Calculated properties

* Zr7In (Fm-3m), neutral Zr vacancy (next to 12 Zr), 32-atom cell: HSE density of states within about 0.4 eV of the Fermi level 1.019 states/eV per atom
* Cs2CuMnI2Cl4 (#69): r2SCAN+rVV10 hole mass (harmonic mean over directions) 0.393 m_e, largest spin moment on one atom 4.261 μB
* silver gallium bismuth sulfide (Ag3GaBi3S8) (#166), neutral antisite Ga on the Ag sublattice (Ga(Ag)), 30-atom supercell, referenced to the pure elements: LDA (remark: doubtful: it includes the strain energy of another functional's geometry) formation energy -0.98 eV
* Mn-Fe-Ni compound MnFe2Ni2 (#166): PET-OMat-S (machine-learned potential) lowest optical phonon at the zone centre (negative if imaginary) 162.8 cm⁻¹
* TiTaMoAl (P4mm), Hf substituting for Ta, 1 in 8: r²SCAN substitution energy 0.00 eV
* Sc5Rh2Au (Fmmm), neutral Au interstitial, 32-atom cell, from the pure elements: optB88-vdW (remark: doubtful: it includes the strain energy of another functional's geometry) formation energy 0.57 eV
* γ-MoC (#187), substitutional Bi on the Mo site (Bi(Mo)), 1 out of 18: r2SCAN+SOC density of states within about 0.4 eV of the Fermi level 0.255 states/eV per atom
* strontium oxide (SrO2) (#63), substitutional Rb on the Sr site (Rb(Sr)), 1 out of 12: r²SCAN calculated widest gap near the Fermi level 2.915 eV, calculated gap between filled and empty levels 0.000 eV
* FeNiGe (P-62m): GGA-PBEsol volume 12.1 Å³/atom
* platinum nickel silicide (Pt2Ni12Si7) (#174), substitutional Co on the Ni site (Co(Ni)) (site 4 of 4), 4.17% Co doping: r²SCAN lattice constant a 9.898 Å, lattice constant c 2.787 Å, mean distance from the doped site to its 13 nearest neighbours 2.552 Å, change in volume per atom 0.055 %
* WS2O (#67): GGA-PBEsol volume 22.8 Å³/atom
* Mg2Rh2Si (P4/mbm), neutral Mg-on-Si antisite, 40-atom cell, from the pure elements: r²SCAN formation energy 1.23 eV
* Nb-Mo compound Nb2Mo3 (#166), neutral Mo vacancy (V(Mo)) (next to 4 Mo and 4 Nb), 35-site supercell, μ_Nb at the Nb-rich limit: HSE (remark: doubtful: it includes the strain energy of another functional's geometry) formation energy 4.21 eV
* Ti2FePt2CuAl2 (#115): GGA-PBEsol density of states within about 0.4 eV of the Fermi level 0.527 states/eV per atom, spin polarisation near the Fermi level 20.44 %, largest spin moment on one atom 1.526 μB
* Ni5Ga4Al (P4/mmm): SevenNet-0 (machine-learned potential) (remark: doubtful: it relaxed to a cell whose proportions differ from the given one's by over 8%) volume 12.4 Å³/atom
* TiV3C2P2 (P3m1), Se substituting for P (next to 3 Ti and 3 V), 1 in 8: r²SCAN density of states within about 0.4 eV of the Fermi level 0.402 states/eV per atom
* Sc-Ta-Ru compound ScTa2Ru (#71), (010) facet, thickness t = 9.0 Å: r²SCAN surface energy 2.18 J/m2
* In3GaTe3S (#8), neutral antisite Ga on the S sublattice (Ga(S)), 32-atom supercell, referenced to the pure elements: TM (remark: doubtful: it includes the strain energy of another functional's geometry) formation energy 1.94 eV
* Mo2S2SeTe (#8), 2D form, N = 2 layers: rev-vdW-DF2 (remark: doubtful) electron affinity 4.98 eV
* zirconium tantalum molybdenum carbide (Zr2TaMoC4) (#10): rMS-RPBEl density of states within about 0.4 eV of the Fermi level 0.321 states/eV per atom
* SrCaHgP2 (Cmc21), (010) surface, 8.3 Å film: GGA-PBEsol surface energy 0.82 J/m2
* NbPd8, (100) film, about 8 Å thick ({110} on the underlying cubic axes), with Ni for the outermost Pd: GGA-PBEsol density of states within about 0.2 eV of the Fermi level 1.373 states/eV per atom, spin polarisation near the Fermi level -49.07 %, largest spin moment on one atom 0.797 μB
* Pd3Ge4 (R-3m), Cd substituting for Pd (next to 7 Ge and 1 Pd), 1 in 12: HSE density of states within about 0.4 eV of the Fermi level 0.321 states/eV per atom
* Cd5SeTe4 (I-4m2), (100) surface, 4.5 Å film: HSE03 ionization potential 5.77 eV